DFT results

| Compound | Space group | System | Theory | Remark | Result |
|---|---|---|---|---|---|
| Ba2Zr7O16 | R-3 | antisite Ba on the Zr sublattice, 18f site at (0.0, 0.37, 0.88), most favorable growth conditions for the defect | r²SCAN with HSE06 band edges | further charges may be stable | formation energy in the 0 charge state with the Fermi level at the valence band maximum 4.82 eV; formation energy in the -1 charge state with the Fermi level at the valence band maximum 6.33 eV; formation energy in the -2 charge state with the Fermi level at the valence band maximum 7.91 eV |
| NdMoO4Br | P-1 | vacancy on the O sublattice, 2i site, fractional coordinates 0.18, 0.51, 0.46, growth regime where this defect forms most readily | r²SCAN with HSE06 band edges | - | formation energy in the +2 charge state with the Fermi level at the valence band maximum -1.34 eV; formation energy in the +1 charge state with the Fermi level at the valence band maximum 0.23 eV |
| lithium orthogermanate | Cmcm | Al at the Ge position, at the defect's most favorable μ limit | r²SCAN with HSE06 band edges | further charges may be stable | formation energy in the 0 charge state with the Fermi level at the valence band maximum 0.97 eV; formation energy in the -1 charge state with the Fermi level at the valence band maximum 3.31 eV |
| rutile tin dioxide | - | Sb at the Sn position, at the defect's most favorable μ limit | r²SCAN with HSE06 band edges | further charges may be stable | formation energy in the 0 charge state with the Fermi level at the valence band maximum 0.05 eV |
| Zn2GaO2N | Cmc21 | S at the N position, reservoirs: phases into which the host would decompose | r²SCAN with HSE06 band edges | further charges may be stable | formation energy in the +1 charge state with the Fermi level at the valence band maximum -1.04 eV; formation energy in the 0 charge state with the Fermi level at the valence band maximum 1.56 eV |
| BaBiSbO6 | P-31c | W at the Bi position, reservoirs: phases into which the host would decompose | r²SCAN with HSE06 band edges | - | formation energy in the +1 charge state with the Fermi level at the valence band maximum -0.91 eV |
| BiSnSbO6 | P-31c | Sn on Bi's site, in the growth that favours it most | r²SCAN with HSE06 band edges | further charges may be stable | formation energy in the +1 charge state with the Fermi level at the valence band maximum -0.19 eV |
| Sm2O2(CN2) | P-3m1 | Hf at the Sm position, at the defect's most favorable μ limit | r²SCAN with HSE06 band edges | - | formation energy in the +1 charge state with the Fermi level at the valence band maximum -1.87 eV |
| luzonite-type InGa3N4 | - | Fe at the Ga position, reservoirs: phases into which the host would decompose | r²SCAN with HSE06 band edges | - | formation energy in the +3 charge state with the Fermi level at the valence band maximum -0.14 eV; formation energy in the +2 charge state with the Fermi level at the valence band maximum -0.29 eV; formation energy in the +1 charge state with the Fermi level at the valence band maximum -0.15 eV |
| InGaN2 | Pmc21 | interstitial N, in equilibrium with the phases into which the crystal would decompose | r²SCAN with HSE06 band edges | - | formation energy in the +3 charge state with the Fermi level at the valence band maximum 1.34 eV |
| SrTiO3 | P4mm | Al on Ti's site, in the growth that favours it most | r²SCAN with HSE06 band edges | By its imaginary polar vibration the perfect crystal would distort at 0 K, and these numbers are for the undistorted form | formation energy in the -1 charge state with the Fermi level at the valence band maximum 1.56 eV |
| YCuW2O8 | P-1 | Nb at the W position, at the defect's most favorable μ limit | r²SCAN with HSE06 band edges | further charges may be stable | formation energy in the 0 charge state with the Fermi level at the valence band maximum 0.39 eV; formation energy in the -1 charge state with the Fermi level at the valence band maximum 1.10 eV |
| orthorhombic perovskite yttrium scandate | - | O self-interstitial, at the defect's most favorable μ limit | r²SCAN with HSE06 band edges | - | formation energy in the +2 charge state with the Fermi level at the valence band maximum 1.40 eV |
| scheelite lutetium orthovanadate | - | Mo at the vanadium position, at the defect's most favorable μ limit | r²SCAN with HSE06 band edges | further charges may be stable | formation energy in the +1 charge state with the Fermi level at the valence band maximum -3.22 eV; formation energy in the 0 charge state with the Fermi level at the valence band maximum 0.01 eV |
| RbSn2(PO4)3 | R-3 | Sb on Sn's site, site 6c at 0 0 0.34, in the growth that favours it most | r²SCAN with HSE06 band edges | - | formation energy in the 0 charge state with the Fermi level at the valence band maximum 1.17 eV |
| C11H13ClN2O2 | P21 | vacancy on the H sublattice, lattice site 2a (0.18 0.02 0.57), host decomposition products as atomic reservoirs | r²SCAN+rVV10 with HSE06 band edges | - | formation energy in the +1 charge state with the Fermi level at the valence band maximum 1.77 eV |
| Ba2ZrTiO6 | Fm-3m | N at the O position, at the defect's most favorable μ limit | r²SCAN with HSE06 band edges | - | formation energy in the +3 charge state with the Fermi level at the valence band maximum -2.02 eV; formation energy in the +2 charge state with the Fermi level at the valence band maximum -0.78 eV |
| Bi6TeO12 | R-3 | Fe on Te's site, in the growth that favours it most | r²SCAN+rVV10 with HSE06 band edges | further charges may be stable | formation energy in the +2 charge state with the Fermi level at the valence band maximum 1.12 eV; formation energy in the +1 charge state with the Fermi level at the valence band maximum 1.70 eV; formation energy in the 0 charge state with the Fermi level at the valence band maximum 3.04 eV; formation energy in the -1 charge state with the Fermi level at the valence band maximum 3.16 eV; formation energy in the -2 charge state with the Fermi level at the valence band maximum 4.74 eV; formation energy in the -3 charge state with the Fermi level at the valence band maximum 6.37 eV |
| TaOI2 | C2/m | F at the O position, reservoirs: phases into which the host would decompose | r²SCAN+rVV10 with HSE06 band edges | further charges may be stable | formation energy in the 0 charge state with the Fermi level at the valence band maximum 0.63 eV |
| AgCd2GaS4 | Pmn21 | Mn at the Ga position, at the defect's most favorable μ limit | r²SCAN with HSE06 band edges | - | formation energy in the +2 charge state with the Fermi level at the valence band maximum 0.11 eV; formation energy in the +1 charge state with the Fermi level at the valence band maximum 0.13 eV; formation energy in the 0 charge state with the Fermi level at the valence band maximum 0.62 eV |
| α-titanium nitride bromide | - | C at the N position, reservoirs: phases into which the host would decompose | r²SCAN+rVV10 with HSE06 band edges | further charges may be stable | formation energy in the +3 charge state with the Fermi level at the valence band maximum -0.12 eV |
| Ba3Lu4O9 | R3 | La at the Ba position, 3a position (0, 0, 0), optimal growth conditions for forming this defect | r²SCAN with HSE06 band edges | further charges may be stable | formation energy in the +1 charge state with the Fermi level at the valence band maximum -3.66 eV; formation energy in the -1 charge state with the Fermi level at the valence band maximum 5.95 eV |
| HfO2 | Pca21 | Ti on Hf's site, in the growth that favours it most | r²SCAN with HSE06 band edges | - | formation energy in the +2 charge state with the Fermi level at the valence band maximum -1.01 eV; formation energy in the 0 charge state with the Fermi level at the valence band maximum 0.56 eV; formation energy in the -1 charge state with the Fermi level at the valence band maximum 4.58 eV; formation energy in the -2 charge state with the Fermi level at the valence band maximum 9.65 eV |
| hafnium germanate | I41/a | antisite Ge on the Hf sublattice, at the defect's most favorable μ limit | r²SCAN with HSE06 band edges | further charges may be stable | formation energy in the +4 charge state with the Fermi level at the valence band maximum -0.95 eV; formation energy in the +3 charge state with the Fermi level at the valence band maximum -0.10 eV; formation energy in the +2 charge state with the Fermi level at the valence band maximum 0.82 eV; formation energy in the +1 charge state with the Fermi level at the valence band maximum 1.64 eV; formation energy in the 0 charge state with the Fermi level at the valence band maximum 2.52 eV; formation energy in the -1 charge state with the Fermi level at the valence band maximum 6.48 eV |
| pyrochlore scandium disilicate | - | Si self-interstitial, at the defect's most favorable μ limit | r²SCAN with HSE06 band edges | - | formation energy in the +2 charge state with the Fermi level at the valence band maximum -0.70 eV |
| BaAgSb | P63/mmc | Mn at the Ag position, at the defect's most favorable μ limit | r²SCAN+rVV10 with HSE06 band edges | - | formation energy in the +1 charge state with the Fermi level at the valence band maximum 0.56 eV; formation energy in the 0 charge state with the Fermi level at the valence band maximum 0.76 eV |
| Dy2OS2 | P21/c | N on S's site, site 4e at 0.42 0.22 0.47, in the growth that favours it most | r²SCAN with HSE06 band edges | - | formation energy in the +2 charge state with the Fermi level at the valence band maximum 0.59 eV |
| barium metaniobate | Pbam | C at the O position, Wyckoff position 4h (0.2, 0.54, 0.5), at the chemical potential limit most favourable to the defect | r²SCAN with HSE06 band edges | further charges may be stable | formation energy in the +3 charge state with the Fermi level at the valence band maximum -4.56 eV; formation energy in the +2 charge state with the Fermi level at the valence band maximum -2.08 eV; formation energy in the 0 charge state with the Fermi level at the valence band maximum 4.36 eV; formation energy in the -1 charge state with the Fermi level at the valence band maximum 7.61 eV; formation energy in the -2 charge state with the Fermi level at the valence band maximum 9.78 eV |
| Ga4AlSb5 | R3m | Mn at the Ga position, 3a position (0, 0, 0.2), optimal growth conditions for forming this defect | r²SCAN+rVV10 with HSE06 band edges | - | formation energy in the 0 charge state with the Fermi level at the valence band maximum 1.12 eV; formation energy in the -1 charge state with the Fermi level at the valence band maximum 1.14 eV |
| YScO2Se | P21/m | antisite Se on the O sublattice, 2e site, x = 0.97, y = 0.25, z = 0.1, in the growth limit that most favours the defect | r²SCAN with HSE06 band edges | - | formation energy in the +2 charge state with the Fermi level at the valence band maximum -0.20 eV |
| MgGe2O5 | P-1 | N at the O position, 2i site, fractional coordinates 0.41, 0.2, 0.0, growth regime where this defect forms most readily | r²SCAN with HSE06 band edges | - | formation energy in the +2 charge state with the Fermi level at the valence band maximum -0.16 eV |
| Ra2In2O5 | Ima2 | In self-interstitial, at the defect's most favorable μ limit | r²SCAN with HSE06 band edges | further charges may be stable | formation energy in the +1 charge state with the Fermi level at the valence band maximum 0.56 eV |